Calculations on EuCoGe2 in Immm with PBE+U yield a formation energy per atom of -0.38 eV per atom.
With rev-vdW-DF2, we obtain for Sr2ZrRuO6 in I4/m, tetragonal (+2.4% axial strain in the [100] direction) a theoretical electronic band gap of 0.00 eV.